DFT results

When migration of the In_Nb–V_Nb pair in bcc Nb (path: the lowest for long-range travel) is calculated with DFT (PBEsol) (remark: this method makes the host too soft in shear; a rival form or path lies close; this method missed its lab check), the dE_m/dε for in-plane biaxial strain, (110) plane (ε > 0 in tension, min. over orientations) is -78 meV/%, the maximum ∂E_m/∂ε_biax over orientations, (110) plane, tensile strain positive is 47 meV/%, the min. dE_m/dε over orientations (uniaxial stress ∥ [100], tensile ε > 0) is -16 meV/% and the max. dE_m/dε over orientations (uniaxial stress ∥ [100], tensile ε > 0) is 8 meV/%.